Computed values

Calculations on O vacancy in a-InGaZnO$_{4}$ (quench rate 3 K/ps) (E$_{F}$ at CBM, ½O$_{2}$ as reference state, 168-atom structure no. 2) with HSE06 (relaxed in HSE06) (remark: a learned potential made the glass; not checked against measurements) yield a defect formation energy at the lowest-energy site, q = +2 of 2.34 eV and a defect formation energy at the lowest-energy site, q = 0 of 2.80 eV.